When Ta<sub>2</sub>SrCa<sub>3</sub>O<sub>9</sub> in P6<sub>3</sub>/m, No. 176 is calculated with DFT (r2SCAN), the directionally averaged hole effective mass (harmonic mean) is 2.770 m0 and the frequency of the highest optical mode at Γ in the computed cell is 814.8 1/cm. When B3N2Sb in R32 is calculated with TPSS, the directionally averaged hole effective mass (harmonic mean) is 1.507 m0. We ran DFT-PBEsol on KRbSeS in P3m1, No. 156 (remark: doubtful: two programs disagree under PBEsol) and found that its directionally averaged hole effective mass (harmonic mean) is 1.791 m0. We ran TASK on MgBeZnTe3 in P3m1 and found that its directionally averaged hole effective mass (harmonic mean) is 0.345 m0.